Simulation summary

At the PBE+D3(BJ) level, Zn3CdSe4 (space group P-43m) shows a highest Gamma-point phonon wavenumber of the calculated cell of 229.1 cm-1 and an energy of mixing ΔE_mix (reference states: CdSe and ZnSe, both in space group F-43m) of 6.832 meV per atom.
According to DFT-PBEsol, CuAu-ordered GaAlAs2 (space group P-4m2) has a highest Gamma-point phonon wavenumber of the calculated cell of 368.1 cm-1.